Simulation summary

($\bar{3}$11)-oriented Ge$_{15}$RuTe$_{8}$Se$_{8}$ surface in P1 | r²SCAN (remark: may be polar) | specific surface energy: 0.23 J m⁻²
(10$\bar{1}$1)-oriented BaAuAs surface in P6$_{3}$/mmc | r²SCAN | specific surface energy: 0.68 J m⁻²